Computed values

InP, substitutional arsenic impurity at the phosphorus site, in the growth that favours it most by r²SCAN+rVV10 with HSE06 band edges → formation energy with Fermi level in mid gap 0.02 eV
Lu2Sn2O7 (space group Fd-3m), (110) surface, ending in 2 O over LuSn and, on the other side, ending in LuSnO3 over 2 O by r2SCAN meta-GGA → mean surface energy 1.63 J/m², mean tensile surface stress averaged over directions 1.8 N/m
Hf2S (space group P63/mmc), (0001) surface, ending in half a plane of S over Hf by r2SCAN meta-GGA → work function 4.93 eV
Mg₂Ge₃O₈ (space group C2/m), antisite germanium on the magnesium sublattice by r²SCAN with HSE06 band edges (remark: further charges may be stable) → transition level above valence band (+2/0) 3.59 eV, transition level below conduction band (+2/0) 1.73 eV
Cd₄Te₃Se (space group P-43m), (100) surface, outermost layer half a layer of Cd, subsurface 2 Te, from the bulk band edges by r²SCAN+rVV10 → ionization potential 5.35 eV
Au₃Sn₂Sb₂ (space group C2/m), (20-1) surface, outermost layer half a layer of Au, subsurface AuSb by r²SCAN+rVV10 → outer atoms move out from slab middle (Au) -0.93 Å
SrSn₄ (space group Cmcm), (001) surface, outermost layer half a layer of Sn, subsurface Sn and SrSn by r2SCAN meta-GGA → outer atoms move out from slab middle (Sn) -0.54 Å
Na₂NbO₂(AsO₄) (space group C2/c), (001) surface, outermost layer half a layer of Na, subsurface O, from the bulk band edges by HSE06 hybrid DFT → ionization potential 8.15 eV
CdSnP₂ chalcopyrite, substitutional aluminum impurity at the tin site, in the growth that favours it most by r²SCAN+rVV10 with HSE06 band edges → formation energy with Fermi level at valence band top (charge +1) 1.17 eV, formation energy with Fermi level at valence band top (charge 0) 0.89 eV, formation energy with Fermi level at valence band top (charge -1) 0.92 eV
RhF3 (space group R-3c), (10-10) surface, ending in RhF3 over RhF3 by r2SCAN meta-GGA → outer atoms move out from slab middle (Rh) -0.09 Å
Ca₂Pt₂Ga₃Sn (space group Cm), (001) surface, outermost layer half a layer of Ga, subsurface Sn by r2SCAN meta-GGA → work function 4.43 eV
ZrS₂ (space group R-3m) by r²SCAN+rVV10 → exfoliation energy 16.9 meV/Å², exfoliation energy 66 meV/atom, exfoliation energy from a better stacking 17.9 meV/Å², layer ionisation energy 6.79 eV
Ba₂As₂S₅ (space group Pca2₁), (100) surface, outermost layer S (out of AsS), subsurface As (out of AsS), S, S, Ba₂S, As₂S, S, Ba₂S, S, S, AsS, AsS, S, S, Ba₂S, S, As₂S, Ba₂S, S, S, AsS, AsS and S by r²SCAN+rVV10 → surface energy 0.55 J/m²
NiMn4O8 (space group C2/m), (20-1) surface, ending in half a plane of Ni over 2 O by r²SCAN+U → moment within spheres of topmost atoms (Ni) 1.51 μB, moment within spheres of topmost atoms (Mn) 2.60 μB
Ba4InIr3O12 (space group C2/m), (20-1) surface, ending in Ba over O by r2SCAN meta-GGA → work function 3.33 eV
Ca₂Al₂O₅ (space group Ima2) by r2SCAN meta-GGA → volume 11.3 Å³ per atom